Computed values

Within r2SCAN, AgAuGa2Se4 [I-4] (remark: doubtful: the gap is so narrow that the bands may be inverted) is found to have a m_e* of 0.04 m0.